| Crystal | System | Functional | Remark | ΔEa vs Ta self-diffusion, vacancy hop (barrier difference − binding) [eV] |
|---|---|---|---|---|
| V on Ta's site in amorphous Ir45Ta55 | mean over sites | PBEsol on r2SCAN geometries | the same calculation in r2SCAN missed its lab check; a learned potential made the glass; only 2 sites gave a value; sites were chosen for an easy hop of the host's atom | 0.93 |
| La at an Ta site in a-TaB2 | average over sites | r²SCAN | not checked against measurements; a learned potential made the glass; other atoms move most in some hops; some hops differ from the host atom's; only 2 sites gave a value; sites were chosen for an easy hop of the host's atom | -1.84 |